Computed values

Crystal; Symmetry; Case; Theory; Result
orthorhombic TlHgAsS₃; Cmce; -; r²SCAN+rVV10; formation enthalpy -0.3 eV per atom
hexagonal MoH₂(101̄1) surface; P6₃mc; -; r²SCAN+rVV10; surface formation energy 1.5 J/m²
trigonal Zr₂Sb₂S₇; P3̄m1; -; r²SCAN+rVV10; V/N 24 Å³/atom
PuCoGa; C2/m; -; DFT-r2SCAN; net magnetic moment μ 1.5 μB per atom
CaTmBC2; I4mm; -; DFT-r2SCAN; formation enthalpy -0.4 eV per atom
monoclinic Y₂O₂(CO₃); C2/c; -; DFT-r2SCAN; net magnetic moment μ 0.0 μB per atom
tetragonal La₂Sb; I4/mmm; -; DFT-r2SCAN; "largest atom-resolved magnetic moment 0.18 μ_B; J_s 0.06 T; magnitude of the spin polarisation P at the Fermi energy 21 %; ferromagnetic stabilization energy relative to the lowest competing magnetic order 23 meV per magnetic atom"
sulvanite-type Cu₃TaSe₄; -; neutral Se vacancy; DFT-r2SCAN; vacancy-induced change in total magnetic moment 0.00 μ_B
TiSeBr; P21/m; -; r²SCAN+rVV10; "density 4.85 g/cm3; energy above the lowest-energy combination of other phases 28 meV atom⁻¹; cohesive energy 4.42 eV per atom; DOS at E_F 0.25 per eV per atom"
trigonal ZnThN₂; P3m1; -; HSE06+D3; formation enthalpy -1.0 eV per atom
monoclinic BaW₂S₇; C2; -; r²SCAN+rVV10; calculated VBM–CBM gap 1.8 eV
fcc RuH(111) surface; -; -; r²SCAN+rVV10; work function φ 5.2 eV
beryllium-doped BP with a dopant concentration of 10^19.7 cm⁻³, grown at 1100 °C and anion share 0.2; -; -; VASP (PBEsol); "common logarithm of the number of holes per cubic centimeter 19.70; acceptor ionization energy 0.0710 eV; log10 of the solid solubility limit in atoms/cm³ 19.73; thermodynamic supersaturation -0.0178 eV"
HgPo; Fm-3m; (100) surface; r²SCAN+rVV10; surface formation energy 0.4 J/m²
Ba3MgTe2S3; P63/mcm; -; r²SCAN+rVV10; net magnetic moment μ 0.0 μB per atom
ScO; Fm-3m; (100) surface; DFT-PBE; work function φ 2.1 eV